| Crystal | System | Method | Remark | l = 0 component of the spin population in the atom's PAW augmentation sphere [electrons] | on-site p spin magnetisation within the PAW radius [electrons] | Atomic d spin population ρd within the PAW radius [electrons] |
|---|---|---|---|---|---|---|
| low-density a-InGaZnO4 (ρ = 5.53 g/cm³) | Zn atom (neighbours O at 1.90, 1.94, 2.03 and 2.09 Å; nearest metal In at 2.92 Å; 4.38 Å from the defect) at an O vacancy holding one H (charge 0; as H on metal; the missing O was bonded to 2 In, 1 Ga and 1 Zn; nearest metals Zn at 1.6 Å, In at 2.1 Å, In at 2.7 Å, Ga at 3.2 Å and Zn at 3.5 Å) | HSE06 on r2SCAN geometries | a learned potential made the glass; this form is never the stable one in HSE06 | 0.001 | 0.001 | 0.001 |